With r²SCAN+rVV10, we obtain for the reaction Ru(dmpd)2 → C14H21Ru* + H* (by C-H scission; Ru(dmpd)2 = bis(2,4-dimethylpentadienyl)ruthenium) at a full inhibitor layer of acetylacetone (enol) (bound by Hacac → C5H7O2* + ½ H2; 2.5 per nm²), less one molecule per cell, on bare (0001) face of ruthenium (1.57 nm² cell) a Bader atomic charge of the Ru atom taking part in the reaction, at the transition state of 0.10 e, a Bader atomic charge of the C atom taking part in the reaction, at the transition state of -0.32 e and a Bader atomic charge of the H atom taking part in the reaction, at the transition state of -0.04 e.